Simulation summary

Mg2Hg3ZnS6 (space group P3m1), at 0.5 GPa
functional: r2SCAN0
calculated band gap Eg: 2.38 eV

AgAuCl6 (space group P312), +2.25% biaxial strain in the (0001) plane
functional: PBEsol
strain energy: 2.714 meV per atom
average in-plane stress (tensile positive): 0.932 GPa

rhombohedral bismuth iron oxide (space group R3c), +2% biaxial strain in the (11-20) plane
functional: HISS
remark: doubtful: the k-points may have missed a band edge, or a crossing of bands
calculated band gap Eg: 4.36 eV

Br2IPbTl (space group Cmc21)
functional: PET-OMat-S (machine-learned potential)
bulk modulus B0: 15 GPa

ErP (space group P63/mmc)
functional: PBEsol+SOC
net spin moment: 1.31 μB per atom

C28H14Cl2N4 (space group P-1), +2.25% biaxial strain in the (001) plane
functional: HSE06+D3(BJ)
remark: doubtful: the k-mesh, or the interpolation on it, may be too coarse
calculated band gap Eg: 0.19 eV

ordered WS1.5Se0.5 (space group Cm), +1.2% biaxial strain in the (100) plane
functional: SevenNet-0+D3(BJ) (machine-learned potential)
strain energy: 4.095 meV per atom
average in-plane stress (tensile positive): 2.991 GPa

magnesium boronitride (Mg3BN3) (space group P4/mmm)
functional: mBJ
median optical transition energy: 8.924 eV

AgGdO2 (space group P63/mmc)
functional: r²SCAN
largest local spin magnetic moment μ_spin: 6.742 μB

ordered Ga0.8Al0.2As (space group I-4)
functional: SCAN
formation energy: -0.43 eV/atom

ordered Mg0.5Hg0.25Zn0.25Se0.25Te0.75 (space group Pm)
functional: PET-OMat-S (machine-learned potential)
V/N: 31.9 Å^3/atom

La4Ir3Cu (space group Pmm2)
functional: PET-OMat-S (machine-learned potential)
formation energy: -0.61 eV/atom

Nb5Pb (space group Cmmm), +1.2% shear strain between [001] and [100]
functional: r²SCAN
density of states within about 0.2 eV of the Fermi energy: 0.793 states/eV per atom
strain energy: 0.623 meV per atom
shear stress component: 0.881 GPa

HfPd3 (space group Pm-3m)
functional: r²SCAN
elastic constant C44: 108.3 GPa
isotropic Poisson ratio (VRH): 0.297
longitudinal acoustic velocity (polycrystalline average): 4.965 km s⁻¹
polycrystalline transverse sound velocity: 2.666 km s⁻¹
elastic Debye temperature θD: 353.6 K

CoFe2Mn (space group I4/mmm)
functional: r²SCAN
density of states within about 0.2 eV of the Fermi energy: 0.788 states/eV per atom
average vF: 3.257 10⁵ m/s
electron spin polarization in an energy window around EF: -47.26 %
largest local spin magnetic moment μ_spin: 3.200 μB

ordered LaZnSi0.25Ge0.75 (space group C2)
functional: PBEsol
elastic Debye temperature θD: 340.9 K